Calculated properties

We ran PBEsol on PtAu5 [P-62m] (-2% uniaxial strain along [1-100]) and found that its density of states within about 0.2 eV of the Fermi energy is 0.328 states/eV per atom and its uniaxial stress (+ tensile, − compressive) is -3.659 GPa.

When Au8In [I4/mmm] (-1.5% uniaxial strain along [110]) is calculated with optPBE-vdW (remark: doubtful), the density of states within about 0.2 eV of the Fermi energy is 0.323 states/eV per atom.

We ran AM05 on Mo1 Ru2 Ti1 [P4/mmm] (-0.8% (100) biaxial strain) (remark: doubtful: the average over energy may be far from the value at the Fermi level itself, and can even change the other way) and found that its density of states within about 0.2 eV of the Fermi energy is 0.762 states/eV per atom.

We ran LDA on Co6 Fe1 Mn1 [Cmmm] and found that its density of states within about 0.2 eV of the Fermi energy is 1.917 states/eV per atom and its largest single-site spin moment (m_max) is 0.001 μB.

When C1 N3 Ta2 Zr2 [Imm2] is calculated with PBEsol, the density of states within about 0.2 eV of the Fermi energy is 0.463 states/eV per atom.

We ran r²SCAN+rVV10 on ZrHf2TaSi4 [Pmmm] and found that its density of states within about 0.2 eV of the Fermi energy is 0.455 states/eV per atom.

We ran PBEsol on Rh3 Sc1 Zr2 [Immm] and found that its density of states within about 0.2 eV of the Fermi energy is 0.604 states/eV per atom.

When BaPt2P [I41/amd] (+4.5% biaxial strain in the (110) plane) is calculated with r²SCAN, the density of states within about 0.2 eV of the Fermi energy is 0.284 states/eV per atom, the strain energy Es is 35.88 meV per atom and the direction-averaged in-plane stress σip (positive for tension) is 4.931 GPa.

We ran r²SCAN+D3(BJ) on TiPt2SSe5 [P3m1] (+3% biaxial strain in the (0001) plane) and found that its density of states within about 0.2 eV of the Fermi energy is 0.212 states/eV per atom, its strain energy Es is 18.75 meV per atom and its direction-averaged in-plane stress σip (positive for tension) is 4.715 GPa.

When Mo1 Nb6 Ru1 [I4/mmm] (+2.4% shear, axes [110] and [001]) is calculated with PBEsol, the density of states within about 0.2 eV of the Fermi energy is 0.632 states/eV per atom, the strain energy Es is 2.282 meV per atom and the shear stress τ is 1.890 GPa.

When As1 B3 Sb2 [Cm] is calculated with BEEF-vdW (remark: doubtful: it relaxed to a cell whose proportions differ from the given one's by over 8%), the density of states within about 0.2 eV of the Fermi energy is 0.126 states/eV per atom.

We ran HSE03 on Al5 Co4 Mo1 [P4/mmm] (-2.4% (001) biaxial strain) and found that its density of states within about 0.2 eV of the Fermi energy is 0.359 states/eV per atom and its direction-averaged in-plane stress σip (positive for tension) is -3.582 GPa.

We ran optB88-vdW on Al1 Cu3 Nb1 [Cmcm] and found that its density of states within about 0.2 eV of the Fermi energy is 0.471 states/eV per atom.

When C3 Ge3 Pb4 [R3m] is calculated with r²SCAN, the density of states within about 0.2 eV of the Fermi energy is 0.344 states/eV per atom.

When 1T-HfTe2 [P-3m1] (uniaxial strain ε = -1.6% along [11-20]) is calculated with r²SCAN+D3(BJ), the density of states within about 0.2 eV of the Fermi energy is 0.184 states/eV per atom, the average electron speed at the Fermi level is 3.984 10⁵ m/s, the strain energy Es is 1.985 meV per atom and the uniaxial stress (+ tensile, − compressive) is -1.280 GPa.

We ran r²SCAN on CaPtPd2 [P4/mmm] and found that its density of states within about 0.2 eV of the Fermi energy is 0.767 states/eV per atom, its average electron speed at the Fermi level is 3.645 10⁵ m/s, its arithmetic mean of the Voigt and Reuss shear moduli is 46.12 GPa, its E_VRH is 123.4 GPa, its elastic stiffness constant C11 is 167.8 GPa and its elastic stiffness constant C12 is 104.4 GPa.

We ran r²SCAN on Ag1 Pd1 Sn1 [P4/nmm] and found that its density of states within about 0.2 eV of the Fermi energy is 0.414 states/eV per atom.

When MgHfPtZn [P42/mmc] (+1.2% biaxial strain in the (001) plane) is calculated with r²SCAN, the density of states within about 0.2 eV of the Fermi energy is 0.432 states/eV per atom, the strain energy Es is 2.044 meV per atom and the direction-averaged in-plane stress σip (positive for tension) is 1.326 GPa.

When Fe3As [Pm-3n] is calculated with PBEsol, the density of states within about 0.2 eV of the Fermi energy is 0.671 states/eV per atom, the spin polarization near EF is -32.46 %, the arithmetic mean of the Voigt and Reuss shear moduli is 86.20 GPa, the E_VRH is 224.9 GPa, the largest single-site spin moment (m_max) is 2.252 μB and the energy relative to the Pm-3m phase is -77.51 meV per atom.

When Hf2Zr2CN3 [P3m1] (-1.5% biaxial strain in the (0001) plane) is calculated with PBEsol, the density of states within about 0.2 eV of the Fermi energy is 0.262 states/eV per atom, the strain energy Es is 10.41 meV per atom and the direction-averaged in-plane stress σip (positive for tension) is -9.532 GPa.

We ran r²SCAN-L on Pd3Pt [P63/mmc] and found that its density of states within about 0.2 eV of the Fermi energy is 2.098 states/eV per atom.

We ran r²SCAN on Hg3 S4 Sn1 [Pm-3m] and found that its density of states within about 0.2 eV of the Fermi energy is 0.172 states/eV per atom, its arithmetic mean of the Voigt and Reuss shear moduli is 26.31 GPa, its E_VRH is 70.54 GPa, its elastic stiffness constant C11 is 110.7 GPa, its elastic stiffness constant C12 is 55.17 GPa and its elastic stiffness constant C44 is 25.38 GPa.

When Fe1 In2 [Fddd] (at the lattice parameters of OsIn2) is calculated with r²SCAN, the density of states within about 0.2 eV of the Fermi energy is 0.576 states/eV per atom, the spin polarization near EF is -39.18 % and the largest single-site spin moment (m_max) is 2.622 μB.

When HoFe3Cu2 [P6/mmm] is calculated with PBEsol, the density of states within about 0.2 eV of the Fermi energy is 1.823 states/eV per atom, the spin polarization near EF is -70.20 % and the largest single-site spin moment (m_max) is 3.608 μB.